{"formula": "WMo₃Se₄Te₄", "sg": "Imm2", "xc": "GGA-PBE", "calculated widest band gap in the vicinity of the Fermi level [eV]": 0.778, "calculated gap between the highest occupied and lowest unoccupied levels [eV]": 0.778}
{"formula": "manganese phosphorus triselenide (MnPSe₃)", "case": "free-standing 2D crystal", "xc": "GGA-PBEsol", "cell parameter a [Å]": 6.228, "average distance from each atom to its closest neighbor [Å]": 2.301, "height difference Δz between the highest and lowest atoms [Å]": 3.324, "average Se nearest-neighbor distance [Å]": 2.218}
{"formula": "WMoS₂Te₂", "sg": "Cm", "case": "Sb_Mo, 1 out of 6", "xc": "r2SCAN+rVV10", "remark": "doubtful: it includes the strain energy of another functional's geometry", "energy of substitution [eV]": 4.7}
{"formula": "Cu3Ti-type Cu₃Sn(100) slab", "case": "6.4 Å thick film", "xc": "r²SCAN", "E_vac − EF [eV]": 4.7}
{"formula": "MoTaS₄", "sg": "P6̄m2", "case": "neutral Ta_Mo, calculated in a cell of 24 atoms", "xc": "rev-vdW-DF2", "average outward movement of the atoms coordinating the defect site [Å]": 0.024, "maximum change in position of a host atom [Å]": 0.026}
{"formula": "Ti4C3N", "sg": "Pm-3m", "case": "Zr substituting for Ti (next to 4 C and 2 N), 1 in 16", "xc": "DFT-LDA", "average DOS within approximately ±0.4 eV of the Fermi level [states/eV per atom]": 0.239}
{"formula": "aluminum nitride (AlN)", "sg": "F4̄3m", "case": "Se_N, 1 out of 27", "xc": "GGA-PBE", "remark": "doubtful", "total magnetic moment per cell [μB]": 0.407, "maximum site-projected spin moment [μB]": 0.002}
{"formula": "AgCrSe2", "sg": "R3m", "case": "(11-20) surface, 3.8 Å film", "xc": "GGA-PBE", "total magnetic moment per atom [μB per atom]": 0.8}